Simulation summary

With HSE06, we obtain for K$_{4}$Tl$_{4}$Al$_{6}$Si$_{6}$O$_{24}$ClF [P23] a computed band gap of 5.74 eV.